Q: What does scalar-relativistic r2SCAN give for an isolated Be⁰–Ca⁰ atom pair (lowest electronic state found, head-on collision, vs. center-of-mass energy) (remark: not checked against measurements)?
A: The closest-approach distance at 1 eV is 2.095 Å, the closest-approach distance at 3 eV is 1.708 Å, the closest-approach distance at 10 eV is 1.268 Å, the closest-approach distance at 30 eV is 0.979 Å, the closest-approach distance at 100 eV is 0.701 Å and the closest-approach distance at 300 eV is 0.4599 Å.